Compound  Space group  Method  Remark  Compression modulus [GPa]  expt.
BeO  No. 225  DFT (LDA)  -  271  BeO (wurtzite, P63mc): bulk modulus = 212 GPa (K' fixed at 4)
Cs$_{3}$RhH$_{6}$  No. 225  PET-MAD-S 1.6 (machine-learned potential)  -  24  -
Cd$_{3}$SbBr$_{3}$  No. 6  DFT-r2SCAN  -  12  -
WMo$_{2}$S$_{5}$Te  No. 156  rev-vdW-DF2  -  55  -
CrPt9Cu2  P4/mmm  DFT-r2SCAN  doubtful  241  -
Mg$_{3}$ZnSTeSe$_{2}$  No. 38  vdW-DF2  -  41  -
Ti$_{5}$Ir  No. 65  DFT-PBEsol  -  152  -
TaVIr$_{6}$  No. 187  MACE-MPA-0 (machine-learned potential)  -  352  -